Simulation summary

Task: estimate the DFT-PBE result for NbRuSr2O6 in P4/mmm, #123 (-4.5% biaxial strain in the (001) plane).
Answer: ε_⊥ (normal to the (001) plane) 2.391 %

Q: What does PBE+D3(BJ) give for tetragonal bismuth oxide bromide in P4/nmm, #129 (+2.4% biaxial strain in the (001) plane)?
A: The ε_⊥ (normal to the (001) plane) is -4.073 %.

Q: What does DFT-PBEsol give for Pd6FeMn in P4/mmm, #123 (+1.5% biaxial strain in the (001) plane)?
A: The ε_⊥ (normal to the (001) plane) is -1.905 %.

Task: estimate the DFT-PBE result for NbTiSr2O6 in P4/mmm, #123 (-3% biaxial strain in the (001) plane).
Answer: ε_⊥ (normal to the (001) plane) 1.811 %

Task: estimate the DFT-PBE result for ordered Cd0.2Zn0.8Se in I-4m2, #119 (-1.2% biaxial strain in the (001) plane).
Answer: ε_⊥ (normal to the (001) plane) 1.407 %

Task: estimate the DFT-PBE result for Ag6InSn in P4/mmm (+1.5% biaxial strain in the (001) plane).
Answer: ε_⊥ (normal to the (001) plane) -2.525 %

Task: estimate the DFT-PBEsol result for Sn3CaSe2S2 in P4/mmm, #123 (-1% biaxial strain in the (001) plane).
Answer: ε_⊥ (normal to the (001) plane) 0.241 %

Q: What does PBE+D3(BJ) give for romarchite (tin monoxide) (+3.6% biaxial strain in the (001) plane)?
A: The ε_⊥ (normal to the (001) plane) is -2.672 %.

Q: What does DFT (LDA) give for rutile SnO2 in P42/mnm (+2% biaxial strain in the (001) plane)?
A: The ε_⊥ (normal to the (001) plane) is -1.332 %.

Q: What does DFT (LDA) give for Fe7CuC2 in P4/mmm, #123 (-0.5% biaxial strain in the (001) plane)?
A: The ε_⊥ (normal to the (001) plane) is 0.327 %.

Task: estimate the DFT-PBE result for ZrTiO4 in I-4m2 (-1.6% biaxial strain in the (001) plane).
Answer: ε_⊥ (normal to the (001) plane) 2.224 %

Task: estimate the DFT-r2SCAN result for IrRe3 in I4/mmm, #139 (+1% biaxial strain in the (001) plane).
Answer: ε_⊥ (normal to the (001) plane) -0.876 %